First-principles data

Task: estimate the r²SCAN with a full core hole result for an O atom (neighbours Zn at 1.93 Å (which has 3 O), Zn at 1.94 Å (4 O), Zn at 1.95 Å (4 O), Zn at 2.15 Å (4 O)) in amorphous Ga-Zn oxide (Ga:Zn = 1:5) (defect-free, quenched sample 5, 1 eV broadening, energy scale calibrated to ZnO's measured peak) (remark: such values missed their lab check; a learned potential made the glass).
Answer: O K-edge onset energy (σ = 0.25 Mb) 531.87 eV, center of gravity of the O K-edge absorption from 528 to 548 eV 538.84 eV, energy of the 1st of 3 peaks in the oxygen K-edge X-ray absorption spectrum 534.2 eV, O K-edge XAS peak position (peak 2 of 3) 537.3 eV and O K-edge absorption peak energy (3rd of 3 peaks) 542.9 eV

Task: estimate the r²SCAN+rVV10//rev-vdW-DF2 result for the reaction Ni(CH2CHCH2)(Cp)* → Ni(Cp)* + CH2CHCH2* on Al/Ni-terminated NiAl(110) precovered with 4.3 C2H5 per nm² (0.94 nm² cell) (remark: the same calculation in rev-vdW-DF2 missed its lab check on clean surfaces' barriers; the layer rearranges into a higher form than its reference, and a lower one may exist; DFT didn't follow the whole path; the clean surface's value is doubtful; it binds differently on the clean surface).
Answer: transition-state energy relative to that on the clean surface, both referenced to the gas phase 0.51 eV

Q: What does rev-vdW-DF2 give for the reaction Ti(N(CH3)2)3(Cp)* → Ti(CH3NCH2)(N(CH3)2)2(Cp)* + H* on Si-terminated C54-TiSi2(111) precovered with 8.8 Cl per nm² (surface cell area 1.82 nm²) (remark: this method missed its lab check on clean surfaces' barriers; the surface itself rearranges; the layer rearranges into a lower form than its reference; an adsorbed state may be short-lived; counts from the reactant's rearranged layer; may include a further rebuilding of the surface; only an estimate, as no saddle converged)?
A: The activation energy from the adsorbed reactant is 0.33 eV.

Q: What does PBEsol give for layered hexagonal (held flat) GaN with Li on 8.33% of the cation sites and P on 8.33% of the cation sites (stress-free, one quasi-random Ga40Li4P4N48 cell) (remark: not checked against measurements)?
A: The ΔE vs. wurtzite (B4) is 335.9 meV per formula unit.

Q: What does r2SCAN give for N bound to the P vacancy in hexagonal molybdenum monophosphide [P-6m2] (N coordinated by 6 Mo)?
A: The shortest N-Mo interatomic distance is 2.30 Å and the N–vacancy distance (vacancy on the nearest ideal P site) is 0.07 Å.

Q: What does binary-encounter-Bethe (BEB) theory on G0W0 levels//ωB97X-D3(BJ) give for gaseous VH2 (name: vanadium dihydride) (remark: not checked against measurements)?
A: The total electron ionization cross section at 10 eV is 0.191 Å², the total electron ionization cross section at 12 eV is 0.928 Å², the total electron ionization cross section at 15 eV is 2.05 Å², the total electron ionization cross section at 20 eV is 3.42 Å², the total electron ionization cross section at 30 eV is 4.87 Å² and the total electron ionization cross section at 50 eV is 5.72 Å².

Task: estimate the optB88-vdW//rev-vdW-DF2 result for the reaction Hf(NH)Cl* → HfCl* + NH* on Hf/N-terminated HfN(100) (remark: the same calculation in rev-vdW-DF2 missed its lab check).
Answer: activation energy from the adsorbed reactant 2.55 eV

Task: estimate the r²SCAN with semicore states result for an O atom (bonded to 2 Ga and 2 Zn at 1.96 to 2.09 Å) in amorphous Ga-Zn mixed oxide with a molar Ga-to-Zn ratio of 2:1 (quenched structure 4, no defects) (remark: such values missed their lab check; a learned potential made the glass).
Answer: C_Q(¹⁷O) 1.95 MHz